First-principles data

- orthorhombic Li$_2$Al (space group Cmmm): SG4 computed band gap E$_g$ 0.0 eV
- tetragonal CsK$_2$AsO$_4$ (space group I-42m), P = 5 GPa: HSE06 computed band gap E$_g$ 5.8 eV
- tetragonal Pd$_5$Pt (space group P4/mmm): r²SCAN+SOC computed band gap E$_g$ 0.0 eV
- tetragonal AlN (space group P4$_2$/mnm), +3% [110] uniaxial strain: DD-RSH-CAM computed band gap E$_g$ 5.8 eV; vs lab value: unstrained AlN (wurtzite, P63mc): band gap 6.2 eV (300 K, direct)